First-principles data

* K$_{5}$AgO$_{2}$Se (No. 123): r²SCAN+rVV10 formation energy -1.17 eV per atom
* gallium vanadium oxide GaVO$_{4}$ (No. 82): r2SCAN formation energy -2.29 eV per atom